{"formula": "ordered InSe₀.₂₅S₀.₇₅", "sg": "P1, #1", "xc": "vdW-DF3-opt2", "remark": "doubtful: it includes the strain energy of another functional's geometry", "mixing enthalpy with respect to C2/m InSe and C2/m InS [meV per atom]": 4.437}
{"formula": "ordered InSe₀.₇₅S₀.₂₅", "sg": "P1, #1", "xc": "vdW-DF3-opt2", "remark": "doubtful: it includes the strain energy of another functional's geometry", "mixing enthalpy with respect to C2/m InSe and C2/m InS [meV per atom]": 3.693}